Compound  Symmetry  System  Method  Remark  Result
HfNb<sub>2</sub>O<sub>12</sub>Y<sub>4</sub>  C2/m  -  hybrid DFT (HSE06)  -  theoretical energy gap 2.2 eV
B<sub>2</sub>CoNi  Amm2  -  DFT (r2SCAN)  -  total magnetic moment per atom 0.0 Bohr magnetons per atom
(0 0 1)-oriented Al<sub>2</sub>GaIr<sub>3</sub>Sr surface  P4/nmm  -  r2SCAN+rVV10  -  surface energy 0.5 J/m^2
InPd<sub>2</sub>Ti  Fm-3m  -  DFT (r2SCAN)  -  G-modulus 32 GPa; modulus of elasticity 90 GPa
Ir<sub>8</sub>K<sub>24</sub>O<sub>33</sub>  Cmm2  -  DFT (r2SCAN)  -  mass density 4.34 g/cm³; E<sub>compound</sub> − E<sub>competing</sub> phases 7 meV/atom; E<sub>coh</sub> 4.01 eV per atom
ZrTaIr2SnSb  P-4m2  (101) surface  DFT (r2SCAN)  may be polar  surface energy 1.9 J/m^2
(0 0 1)-oriented Al<sub>4</sub>Be<sub>2</sub>Ga<sub>2</sub>O<sub>11</sub> surface  C2/c  -  DFT (r2SCAN)  -  surface energy 1.7 J/m^2
(1 0 1)-oriented Mo<sub>7</sub>V surface  P4/mmm  -  DFT (r2SCAN)  -  surface energy 3.3 J/m^2